Compound	Space group	Case	Theory	E − E(P3m1 order, 20% unlike pairs) [meV/atom]
trigonal CdMg<sub>2</sub>S<sub>4</sub>Zn	P3m1	P3m1 site ordering, fraction of unlike pairs = 30%	PET-OMAD-S (machine-learned potential)	0.896